r2SCAN+rVV10 gives cesium plutonyl chloride (Cs2PuO2Cl4) (space group C2/m) (remark: the magnetic order is undecided) a magnetic moment of 0.2 μB/atom.
r2SCAN+rVV10 predicts that Ir2S3 (space group Pbcn) has a magnetic moment of 0.0 μB/atom.
PBE predicts that dipotassium tungstate (K2WO4) (space group C2/m) has a magnetic moment of 0.0 μB/atom.
r2SCAN+rVV10 gives BaHMnO4Sr (space group P21) a magnetic moment of 0.0 μB/atom.